First-principles data

At the r2SCAN on HSE06 geometries level, a nearest-neighbor Te(Si)–B(Si) pair in silicon (charge 0, spin 1/2, about Cs symmetry, nucleus: Si with 4 Si at 2.36 Å, 5.8 Å from the atom with the most spin, mean of 2 alike) (remark: the cell is far too small for this state; sensitive to the k-mesh; the isotropic part lacks core polarization) shows an isotropic hyperfine interaction with the ²⁹Si nucleus of -20.0 MHz and an anisotropic ²⁹Si hyperfine constant b (A∥ = a + 2b) of -0.29 MHz.
According to r2SCAN on HSE06 geometries, Tc on Si's site in 4H-SiC [P63mc] (4H polytype, charge +1, spin 1, on the quasi-cubic site of Si, about C3v symmetry, nucleus: Si with 4 C at 1.88 to 1.90 Å, 3.15 Å from the atom with the most spin, mean of 9 alike) (remark: the isotropic part lacks core polarization) has an isotropic hyperfine interaction with the ²⁹Si nucleus of -21.6 MHz and an anisotropic ²⁹Si hyperfine constant b (A∥ = a + 2b) of -2.05 MHz.